Simulation summary

Hf interstitial migration in ordered zinc-blende In0.5Ga0.5As (2+ charge state) was studied in HSE06, where its migration barrier in the (0 0 1) plane equals 1.14 eV.